Computed values

formula & symmetry & system & method & computed energy band gap [eV] & observed \\
\hline
(0 1 0)-oriented silver selenide surface & Pnma, No. 62 & 4.8 Å thick & r2SCAN+D3(BJ)-ATM & 2.20 & bulk Ag2Se (β): band gap = 0.07 eV \\
(1 0 0)-oriented La$_{3}$Ni$_{2}$N$_{3}$P$_{2}$ surface & I4/mmm, No. 139 & 5.7 Å thick & PBEsol+DMFT & 0.00 & - \\
(0 1 0)-oriented Cu$_{7}$Zn$_{2}$Ga$_{2}$ surface & Imm2, No. 44 & 10.8 Å thick & LDA & 0.00 & - \\
(0 1 0)-oriented BaCu$_{2}$Ga$_{5}$ surface & Immm, No. 71 & 17.7 Å thick & HSE06 & 0.00 & - \\